Calculated properties

When the reaction H* + H* → H2(g) (recombinative desorption) with one atom from each of two neighbouring top atoms that aren't dimerised (SiH-H and SiH-H) on Si(001)-(2×1)-H surface with the in-plane lattice strained +3.0% from its unstrained value (lateral cell area of 2.51 nm²) is calculated with HSE06-D3(BJ)//r2SCAN+rVV10 (remark: r2SCAN+rVV10 missed its lab check on barriers; a lower path may exist), the activation barrier is 2.68 eV and the reverse barrier (from the adsorbed products) is 2.43 eV.

When the etch step (*O)3SiF + H2(g) → (*O)2SiHF + *OH (H2 breaking the Si-O back bond) on α-cristobalite SiO2 cut along the (101) plane and hydroxylated to 4.9 Q³ Si–OH groups per nm² (1.63 nm² slab model) is calculated with rev-vdW-DF2//r2SCAN+rVV10 (remark: r2SCAN+rVV10 missed its lab check on barriers), the activation barrier (from the adsorbed state) is 2.45 eV, the transition-state energy (relative to the separated reactants) is 2.38 eV and the reverse barrier is 0.95 eV.